| crystal | case | method | remark | free surface segregation energy E_seg (bulk Mo substitutional reference, most stable site on either fracture surface, exothermic negative) [eV] |
|---|---|---|---|---|
| Ga at the bcc-Mo Σ17 (530)[001] symmetric tilt grain boundary | area per solute atom of 0.87 nm² | DFT (r2SCAN) | not checked against measurements | -1.80 |